{"formula": "dissociative electron ionisation of an isolated GeHF2Cl molecule into GeHF2⁺, atomic chlorine and 2 outgoing electrons", "xc": "ωB97M-V//ωB97X-D3(BJ)", "remark": "not checked against measurements", "reaction threshold energy from thermochemistry at 0 K [eV]": 13.05}
{"formula": "atomic F adsorbed on diamond(111), with one H on each top C atom", "case": "coverage 1.14 per nm²", "xc": "r2SCAN+rVV10", "remark": "the gap nearly closes, so it's sensitive to the cell and method; at best metastable, as a reacted form is lower in r2SCAN+rVV10", "shortest adsorbate-surface F(ads)···H(surf) contact (non-bonded) [Å]": 2.00}
{"formula": "non-crystalline Hf2Si2O5N2", "case": "reaction Hf-N + NH3 → Hf-NH2 + H-N of one molecule with one Hf-N bond, at one 2 Å bond picked as typical, with the attacked Hf bonded to 5 O and 1 N, and the leaving N to 2 Si and 1 Hf at angles of 100° and 139° to the bond, with the molecule beside it, before it reacts", "xc": "r2SCAN+rVV10", "remark": "a learned potential made the glass; other bonds change too", "net atomic charge on the attacked Hf (Bader) [e]": 2.53, "QTAIM charge of the leaving N atom [e]": -2.11, "Bader charge of the nitrogen from the molecule [e]": -1.32, "q_Bader(transferred H) [e]": 0.49}
{"formula": "*SiCl2N(C(CH3)(NCH3))(CH3) → *Me-amd + *SiCl2 on NiSi2(111) (Si-term.)", "case": "Me-amd: N,N'-dimethylacetamidinate", "xc": "r2SCAN+rVV10//rev-vdW-DF2", "remark": "not checked against measurements", "reaction energy E_rxn, non-interacting separate adsorbates [eV]": 0.23}
{"formula": "hydrogenated amorphous silicon, with 10% H (modelled as H12Si108)", "case": "one CH4 molecule, at one cell's bottleneck, in a ring of 11 Si atoms, centred 0.84 Å from the nearest atom of the undisturbed glass, closest contact H to H 1.86 Å", "xc": "transition-state theory on r2SCAN+rVV10", "remark": "not checked against measurements; a learned potential made the glass; uncertain by an order of magnitude or more; a real film may be far more permeable", "log_10 of the 25 °C dilute-gas permeability through that cell, expressed in mol s⁻¹ m⁻¹ Pa⁻¹": -74.7, "log_10 of the 200 °C dilute-gas permeability through that cell, expressed in mol s⁻¹ m⁻¹ Pa⁻¹": -52.7, "log_10 of the 400 °C dilute-gas permeability through that cell, expressed in mol s⁻¹ m⁻¹ Pa⁻¹": -41.6}
{"formula": "gaseous AsCl3", "case": "name: arsenic trichloride", "xc": "PBE0-D3(BJ)//ωB97X-D3(BJ)", "remark": "not checked against measurements", "AIE [eV]": 10.25, "EA (adiabatic) [eV]": 1.81, "anion vertical electron detachment energy (VEDE) [eV]": 3.80}
{"formula": "pair of neutral C and Rh atoms in vacuum", "case": "lowest state found, referenced to the free atoms", "xc": "scalar-relativistic r2SCAN", "remark": "not checked against measurements", "energy relative to the separated atoms at R = 1 Å [eV]": 24.65, "energy relative to the separated atoms at R = 1.1 Å [eV]": 10.45, "energy relative to the separated atoms at R = 1.2 Å [eV]": 2.334, "energy relative to the separated atoms at R = 1.3 Å [eV]": -2.248, "energy relative to the separated atoms at R = 1.4 Å [eV]": -4.690}
{"formula": "prereaction complex for gas-phase formation of Al(NH2NH)F2 and HF from AlF3 and N2H4 by protonolysis", "case": "multiplicity: singlet", "xc": "PW6B95-D3(BJ)//ωB97X-D3(BJ)", "remark": "not checked against measurements", "enthalpy minus the summed enthalpies of the isolated reactants, all at 298 K [kJ mol⁻¹]": -168.4}
{"formula": "fluorite calcium difluoride", "case": "interstitial H, global-minimum configuration found for each charge state", "xc": "DD-r2SCAN", "remark": "not checked against measurements", "trace of the relaxation volume tensor for q = +1, EF at the VBM [Å^3]": 6.2, "relaxation volume ΔV_rel of the +1 charge state, Fermi energy at the conduction band edge [Å^3]": 17.6, "minimum dE_f/dε over defect orientations for biaxial tensile strain in the (001) plane, q = +1, EF at the VBM [meV/%]": -92, "upper bound over defect orientations of the formation energy change per unit tensile biaxial strain in the (001) plane, charge +1, Fermi level at VBM [meV/%]": -33, "minimum ∂E_form/∂ε over orientations, uniaxial tension along [110] with lateral relaxation, charge state +1, Fermi level at Ev [meV/%]": -69, "upper limit over orientations of the formation energy vs. tensile strain slope, uniaxial stress along [110], charge +1, Fermi energy at the valence band edge [meV/%]": 17}
{"formula": "α-quartz silicon(IV) oxide", "sg": "P3221", "case": "complex formed by interstitial F and interstitial H, total magnetic moment 1 μB for q = +1 and 0 μB for q = 0, metastable configuration at q = +1", "xc": "DFT-HSE06", "remark": "one charge would lose its carrier to a band; from an extrapolated curve; such barriers missed their lab check, and real ones can be far lower", "classical h⁺ capture barrier (CCD curve crossing, q_initial = 0) [eV]": 0.31, "hole capture barrier from Marcus theory (initial charge state 0) [eV]": 0.33}
{"formula": "zincblende SiGe", "sg": "F-43m", "case": "complex formed by B incorporated on the Ge sublattice and interstitial H, an ordered alloy, charge 0, C3v symmetry, atom: the defect's H, with 1 B and 1 Si as neighbours", "xc": "DFT-r2SCAN", "Einstein wavenumber ν̃_E in the stiffest direction with the remaining atoms held fixed [cm-1]": 1859, "middle principal Einstein frequency of the atom with the rest of the lattice held fixed [cm-1]": 441, "Einstein wavenumber along the softest principal axis (all other atoms fixed) [cm-1]": 440}
{"formula": "surface reaction RuO3(OH)_ads → RuO3_ads + OH_ads over Ru(10-15)", "xc": "rev-vdW-DF2", "Ru-O separation at the saddle point for the dissociating bond [Å]": 2.69, "imaginary frequency of the transition state (magnitude, rigid slab) [cm-1]": 177, "Bader charge on the adsorbate in the transition state (net) [e]": -1.96, "ZPE correction to Ea,fwd [eV]": -0.04}
{"formula": "F dopant in an interstitial position at the Σ5 [001](310) symmetric tilt grain boundary in NiAl of CsCl type", "case": "most stable solute configuration, Γ = 1/0.78 atoms/nm²", "xc": "DFT-r2SCAN", "shortest F-Al distance from the solute [Å]": 1.87, "F solute Voronoi volume [Å^3]": 11.4}
{"formula": "amorphous InGaZnO4 (a-InGaZnO4)", "case": "O atom (bonded to 1 In, 1 Ga and 1 Zn; 3.69 Å from the defect) at interstitial H (charge +1; as a hydroxyl; nearest metals Zn at 2.2 Å, Ga at 2.3 Å, In at 2.4 Å, In at 2.6 Å and Zn at 2.7 Å)", "xc": "HSE06 on r2SCAN geometries", "remark": "such values missed their lab check; a learned potential made the glass", "¹⁷O C_Q [MHz]": 6.21}
{"formula": "pair of neutral F and Hf atoms in vacuum", "case": "lowest-lying state found, central collision (b = 0), energy in the centre-of-mass frame", "xc": "scalar-relativistic ωB97M-V", "remark": "not checked against measurements", "minimum approach distance at an energy of 300 eV [Å]": 0.690, "minimum approach distance at an energy of 1000 eV [Å]": 0.4904, "minimum approach distance at an energy of 3000 eV [Å]": 0.3354}
{"formula": "asymmetric 61.9° grain boundary (1 -5 5)/(-7 -1 1) (Σ17) in fcc Cu", "xc": "DFT-r2SCAN", "excess volume per unit area [Å]": 0.15, "smallest distance between two Cu atoms [Å]": 2.37}
{"formula": "wurtzite ZnO with Al on 12.5% of the cation sites and compensating vacancies on 6.25% of the cation sites", "case": "stress-free, one quasi-random Zn39Al6O48 cell, single domain", "xc": "DFT-HSE06", "remark": "not checked against measurements", "e33 [C/m²]": 1.18, "e31 [C/m²]": -0.55, "e15 [C/m²]": -0.39, "effective piezoelectric stress coefficient e31,f of a clamped film [C/m²]": -1.10}
{"formula": "clean (111) surface of platinum", "case": "reaction MoO2Cl2 → MoO2Cl* + Cl* at a full inhibitor layer of 3-hexyne (bound by hexyne → C6H9* + ½ H2; 3.0 per nm²), less one molecule per cell,, 10 Pa gas pressure, 1.67 nm² cell", "xc": "transition-state theory on r2SCAN+rVV10", "remark": "not checked against measurements; from a constrained structure, not a true saddle; the product can fall back, so it assumes a further step that takes 1 s; with estimated vibrations", "log10 of the net turnover frequency in s⁻¹ at 250 °C, neglecting competing reactions": 0.4, "log10 of the net turnover frequency in s⁻¹ at 400 °C, neglecting competing reactions": -1.8, "log10 of the net turnover frequency in s⁻¹ at 550 °C, neglecting competing reactions": -3.8}
{"formula": "CF3(ads) → CF2(ads) + F(ads) on the Rh(211) surface", "xc": "rev-vdW-DF2", "C-F separation at the saddle point for the dissociating bond [Å]": 1.90, "imaginary frequency of the transition state (magnitude, rigid slab) [cm-1]": 276, "Bader charge on the adsorbate in the transition state (net) [e]": -0.49, "ZPE correction to Ea,fwd [eV]": -0.03}
{"formula": "gas-phase reaction SnMe3(NEt2) → SnHMe3 + EtN=CHMe", "xc": "ωB97M(2)//PBE0-D3(BJ)", "remark": "not checked against measurements", "ΔH‡_298K for a single step [kJ mol⁻¹]": 247.4}
{"formula": "Si(111) with 100% of its topmost atoms present as Si–H (one H each)", "case": "band of the bend of SiH bonded to three Si (2 modes per cell) at the reacting site before the step Si-H* + HfCl4 → Si-HfCl3* + HCl, cell area 1.2 nm²", "xc": "DFT-PBEsol", "remark": "not checked against measurements; rough, from few k-points", "sum of the two in-plane components of the infrared intensity per cell [km/mol]": 620}
{"formula": "interstitial H near the interface of SiO2 on Si(001) under 1.5% biaxial tension", "case": "5.5 Å from interface 1 in a-SiO2, bonded to 1 O for q = +1 and to 1 Si for q = -1", "xc": "DFT-HSE06", "remark": "one site in one model; a metastable level; this method missed its lab check", "0/-1 trap level above the silicon valence band edge [eV]": 0.04, "distance of the (0/-1) trap level below EC of Si [eV]": 0.83, "(0/-1) charge transition level above the a-SiO2 VBM [eV]": 3.92, "EC − Et (0/-1, a-SiO2) [eV]": 3.55}
{"formula": "amorphous oxide with a metal composition of In:Ga:Zn = 5:1:6", "case": "O atom (bonded to 1 Ga and 3 Zn at 1.86 to 2.09 Å), quenched structure 1, no defects", "xc": "HSE06 on r2SCAN geometries", "remark": "such values missed their lab check; a learned potential made the glass", "¹⁷O C_Q [MHz]": -2.55}
{"formula": "amorphous In-Ga-Zn oxide (In:Ga:Zn = 1:1:2)", "case": "O atom (bonded to 2 In and 2 Zn; 3.91 Å from the defect) at an O vacancy holding one H (charge +1; as H on metal; the missing O was bonded to 1 In, 1 Ga and 2 Zn; nearest metals Zn at 1.6 Å, In at 2.0 Å, Ga at 2.5 Å, Zn at 3.1 Å and Zn at 3.3 Å)", "xc": "DFT-r2SCAN", "remark": "such values missed their lab check; a learned potential made the glass; includes a lasting rearrangement of the glass", "¹⁷O C_Q [MHz]": -1.97, "η (EFG)": 0.63}